DFT results

Experimentally, AlAs (F-43m) has a smallest direct gap of 2.9 eV (300 K). Calculations on B3 aluminium arsenide with AM05 yield a calculated Eg (direct) of 1.855 eV.

Calculations on tetragonal GaRu4Sc2Tl in P4/mmm, #123 with HSE06 hybrid DFT (remark: doubtful: it includes the strain energy of another functional's geometry) yield a formation energy from the elements of -0.3 eV/atom.

Calculations on tetragonal Hf2O8PbZr in P-42m, #111 with HSE06+BSE yield a R at 589 nm of 16.46 % and a 589 nm refractive index of 2.365.

Calculations on orthorhombic Ag14CoNi in Cmmm, #65 with PBEsol+DMFT yield a maximum dynamically screened moment of a d shell in the paramagnetic state of 1.839 μ_B and a largest instantaneous d-electron local moment of 1.934 μ_B.

Calculations on trigonal AlGa7S3Se5 in P3m1, #156 ((0001) in-plane biaxial strain of +2.25%) with PBE0 yield a calculated electronic band gap of 2.3 eV.

With PET-MAD-S 1.6 (machine-learned potential), we obtain for tetragonal GeO8ScSiTa in I-4m2, #119 ((001) in-plane biaxial strain of +0.8%) a strain energy Es of 1.583 meV atom⁻¹ and an average of the two in-plane principal stresses (tension taken as positive) of 2.900 GPa.

Calculations on orthorhombic Cd2Hg2SeTe3 in Amm2, #38 with MACE-MPA-0 (machine-learned potential) yield a bulk modulus K of 35 GPa.

Calculations on tetragonal NbSbTi in I4/mmm, #139 with r²SCAN+rVV10 (remark: doubtful: it includes the strain energy of another functional's geometry) yield a formation energy from the elements of -0.5 eV/atom.

Calculations on Pb3CdSe4 in P4/mmm (+2% biaxial strain in the (100) plane, other dimensions held) with GFN1-xTB (tight binding) yield a strain energy Es of 10.61 meV atom⁻¹ and an average of the two in-plane principal stresses (tension taken as positive) of 3.132 GPa.

With GGA-PBEsol, we obtain for rhombohedral Cu4Nb in R-3m, #166 a density of electronic states g(E) within roughly 0.2 eV on either side of the Fermi level of 0.444 states/eV per atom.

With r2SCAN meta-GGA, we obtain for triclinic Ga2HgS2Se2 in P1, #1 a formation energy from the elements of -0.6 eV/atom.

Calculations on tetragonal Ga2La5Sn in I4/mcm, #140 with r2SCAN meta-GGA yield an atomic volume of 31 Å³/atom.

With r2SCAN meta-GGA, we obtain for tetragonal CdSn2Te3 in I4/mmm, #139 a density of electronic states g(E) within roughly 0.2 eV on either side of the Fermi level of 0.161 states/eV per atom.

With r2SCAN meta-GGA, we obtain for hexagonal PoZr in P63/mmc, #194 (+1.5% uniaxial deformation along [1-100], cell otherwise fixed) a density of electronic states g(E) within roughly 0.2 eV on either side of the Fermi level of 0.357 states/eV per atom, a strain energy Es of 2.066 meV atom⁻¹ and an axial stress under uniaxial loading (tensile positive) of 1.635 GPa.

With r2SCAN meta-GGA, we obtain for Hg3WN4 in I-42m (+2% uniaxial strain along [001], other dimensions held) (remark: doubtful: a label or description may not fit the structure that was computed) a first-shell N bond distance (max.) of 1.886 angstrom.

Calculations on monoclinic LiNaS4SbSc in P2/m, #10 with revPBE0 yield a calculated Eg (direct) of 3.050 eV.